Simulation summary

HSE06 on r²SCAN geometries run on a-InGaZnO4 at a low density of 4.75 g/cm³, O atom (bonded to 2 Ga and 1 Zn; 3.04 Å from the defect) at an O vacancy (charge 0; the missing O was bonded to 1 In, 1 Ga and 1 Zn; nearest metals Ga at 1.5 Å, In at 1.9 Å, Zn at 2.2 Å, Ga at 3.3 Å and Ga at 3.4 Å) (remark: such values missed their lab check; a learned potential made the glass) finished: quadrupole coupling C_Q of ¹⁷O = 5.62 MHz